With LDA, we obtain for a half-Heusler ScNiSb(110) slab (space group F-43m) (10.7 Å slab) (remark: doubtful: it includes the strain energy of another functional's geometry) a surface energy per unit area of 1.82 J/m².

Calculations on a NaGeNO(100) slab (space group Pca21) (5.6 Å slab) with GGA-PBEsol yield a surface energy per unit area of 1.06 J/m².

Calculations on the (11-20) surface of CoPdNi (space group P3m1) (5.2 Å film) with MACE-MPA-0 (machine-learned potential) yield a surface energy per unit area of 1.79 J/m².

Calculations on the (10-10) surface of NbMnGe (space group P-62m) (11.0 Å film) with GGA-PBE (remark: doubtful: it includes the strain energy of another functional's geometry) yield a surface energy per unit area of 2.17 J/m².

With SevenNet-0 (machine-learned potential), we obtain for a Nb2CO(11-20) slab (space group P-6m2) (7.5 Å slab) a surface energy per unit area of 1.63 J/m².

With GGA-PBE, we obtain for the (101) surface of Cu2TlTe2 (space group I4/mmm) (7.8 Å film) a surface energy per unit area of 0.17 J/m².

With PW91, we obtain for an ordered Hf0.5Zr0.5C(11-20) slab (space group P-6m2) (6.7 Å slab) (remark: doubtful: it includes the strain energy of another functional's geometry) a surface energy per unit area of 3.31 J/m².

With WC, we obtain for a D022 VNi3(100) slab (space group I4/mmm) (7.1 Å slab) (remark: doubtful: it includes the strain energy of another functional's geometry) a surface energy per unit area of 3.30 J/m².